scalar-relativistic CCSD(T) predicts that an isolated neutral Mn–As atom pair (lowest-energy electronic solution found, vs. two non-interacting atoms) (remark: not checked against measurements) has a pair potential V(r) at r = 0.9 Å of 171.1 eV, a pair potential V(r) at r = 1.3 Å of 27.91 eV, a pair potential V(r) at r = 1.4 Å of 17.54 eV, a pair potential V(r) at r = 1.5 Å of 10.87 eV, a pair potential V(r) at r = 1.6 Å of 6.570 eV and a pair potential V(r) at r = 1.8 Å of 2.101 eV. scalar-relativistic MP2 predicts that an isolated neutral V–Pb atom pair (lowest-energy electronic solution found, vs. two non-interacting atoms) (remark: not checked against measurements) has a pair potential V(r) at r = 0.45 Å of 3380.2 eV, a pair potential V(r) at r = 0.5 Å of 2462.1 eV, a pair potential V(r) at r = 0.6 Å of 1364.0 eV, a pair potential V(r) at r = 0.7 Å of 777.1 eV, a pair potential V(r) at r = 0.8 Å of 464.3 eV and a pair potential V(r) at r = 0.9 Å of 290.8 eV. scalar-relativistic PBE0 gives an isolated neutral Sb–Au atom pair (lowest-energy electronic solution found, vs. two non-interacting atoms) (remark: not checked against measurements) a pair potential V(r) at r = 0.9 Å of 520.6 eV, a pair potential V(r) at r = 1 Å of 330.8 eV, a pair potential V(r) at r = 1.1 Å of 213.8 eV, a pair potential V(r) at r = 1.2 Å of 138.9 eV, a pair potential V(r) at r = 1.3 Å of 89.23 eV and a pair potential V(r) at r = 1.4 Å of 56.65 eV. scalar-relativistic Hartree-Fock gives an isolated neutral Sr–Xe atom pair (lowest-energy electronic solution found, vs. two non-interacting atoms) (remark: not checked against measurements) a pair potential V(r) at r = 0.35 Å of 8103.7 eV, a pair potential V(r) at r = 0.4 Å of 5563.5 eV, a pair potential V(r) at r = 0.45 Å of 3976.1 eV, a pair potential V(r) at r = 0.5 Å of 2953.2 eV, a pair potential V(r) at r = 0.6 Å of 1731.0 eV and a pair potential V(r) at r = 0.7 Å of 1036.7 eV. scalar-relativistic PBE0 predicts that an isolated neutral Fe–Y atom pair (lowest-energy electronic solution found, vs. two non-interacting atoms) (remark: not checked against measurements) has a pair potential V(r) at r = 2 Å of -0.735 eV. scalar-relativistic ωB97M-V gives an isolated pair of neutral P and Au atoms (lowest electronic state found, relative to the separate atoms) (remark: not checked against measurements) a pair potential V(r) at r = 1.2 Å of 49.99 eV, a pair potential V(r) at r = 1.3 Å of 30.76 eV, a pair potential V(r) at r = 1.4 Å of 18.45 eV, a pair potential V(r) at r = 1.5 Å of 10.48 eV, a pair potential V(r) at r = 1.6 Å of 5.326 eV and a pair potential V(r) at r = 1.8 Å of -0.015 eV. scalar-relativistic PBE0 predicts that an isolated neutral Ca–Os atom pair (lowest-energy electronic solution found, vs. two non-interacting atoms) (remark: not checked against measurements) has a pair potential V(r) at r = 0.7 Å of 643.3 eV, a pair potential V(r) at r = 0.8 Å of 376.5 eV and a pair potential V(r) at r = 0.9 Å of 223.8 eV. scalar-relativistic PBE0 predicts that an isolated neutral He–Be atom pair (lowest-energy electronic solution found, vs. two non-interacting atoms) (remark: not checked against measurements) has a pair potential V(r) at r = 0.6 Å of 24.89 eV, a pair potential V(r) at r = 0.7 Å of 15.15 eV, a pair potential V(r) at r = 0.8 Å of 9.578 eV, a pair potential V(r) at r = 0.9 Å of 6.355 eV, a pair potential V(r) at r = 1 Å of 4.461 eV and a pair potential V(r) at r = 1.1 Å of 3.316 eV.